{"formula": "orthorhombic MgSiN2", "sg": "Pna21", "case": "+1.5% biaxial strain in the (100) plane", "xc": "DFT-LDA", "volume [Å³ per atom]": 11}
{"formula": "KTl2TaO4", "sg": "Cm", "xc": "r²SCAN", "lowest optical phonon at the zone centre (negative if imaginary) [cm⁻¹]": 25.34}